Calculated properties

a mean-field microkinetic model on rev-vdW-DF2 (worse than guessing on published processes) run on thermal ALD of Rh on Rh(211) from RhCp(CO)2, then O2, then H2, doses: 10 Pa for 2 s then 100 Pa for 10 s then 100 Pa for 10 s, with 5 s purges (remark: this model missed its lab check; every site acts as a step edge in the model; the precursor already loosens a ligand as it lands; the model has no sink for the precursor's carbon, so any that stays limits growth; no sign that the precursor is stable; saturation is unsure, as dense layers rebuild the surface; the precursor may go on decomposing, so the real window may end far lower; the film may be impure) finished: highest temperature of the ALD window (scanned from 50 to 400 °C) = 400 °C